{"compound": "Al_Hf–V_O pair at the 180° (110) DW in polar o-phase Hf0.5Zr0.5O2 (Pca2_1)", "system": "tetragonal pattern of opposite sign on the two sides, aligned polar layers, cation types alternating layer by layer along c, two-site defect carrying charge +1 at (0, 0, 0) and (0.25, -0.25, 0.25) in the high-symmetry nonpolar cell, 3-coordinate O position, 1 defect per 74 Å² of DW", "method": "r²SCAN+rVV10", "d_min(Al) at the lowest-energy domain-wall site [Å]": 1.83, "Bader charge on Al at the lowest-energy domain-wall site [e]": 2.59, "minimum Al bond length in the lower-energy domain [Å]": 1.82, "Bader charge on Al in the energetically favoured domain [e]": 2.59}